{"formula": "hexagonal WMoN2", "sg": "#187", "case": "P-6m2 ordering, 25% unlike pairs", "xc": "WC", "remark": "doubtful: it includes the strain energy of another functional's geometry", "energy per atom referenced to the P-6m2-ordered phase with 8% unlike pairs [meV atom⁻¹]": -11.94}